Calculations on the vacancy–fluorine complex (Va_In–F_O) in bixbyite In2O3 (charge -1, spin 1/2, on the In site with 6 O at a mean 2.19 Å, about C1 symmetry, nucleus: In with 6 O at 2.05 to 2.28 Å, 2.28 Å from the atom with the most spin) with HSE (remark: this charge is never the stable one; the isotropic part lacks core polarization) yield a principal ¹¹⁵In hyperfine value (smallest in size) of -52.4 MHz, a principal ¹¹⁵In hyperfine value (middle in size) of -53.6 MHz and a principal ¹¹⁵In hyperfine value (largest in size) of -59.4 MHz.